DFT results

When the product adduct in the gas-phase ligand-exchange reaction of MoO2Br2 with AlH(CH3)2 to give MoH(O)2Br and Al(CH3)2Br (spin-zero state) is calculated with ωB97X-D3(BJ), the Al-Br distance (bond that the reaction forms) is 2.54 Å and the Al-Br Mayer bond order (bond that the reaction forms) is 0.39. We ran ωB97X-D3(BJ) on an intermediate of the gas-phase ligand exchange TiBr4 + AlCl3 → TiBr3Cl + AlBrCl2 (singlet, with both the old and the new bonds) and found that its Al-Br distance (bond that the reaction forms) is 2.38 Å and its Al-Br Mayer bond order (bond that the reaction forms) is 0.71. When gaseous AlBr3(CO) is calculated with PBE0-D3(BJ), the Al-Br distance (centre to ligand) is 2.251 Å, the Al-C distance (centre to ligand) is 2.155 Å, the intrinsic atomic orbital charge on the central Al is 0.72 e and the Bader charge on the central Al is 2.36 e.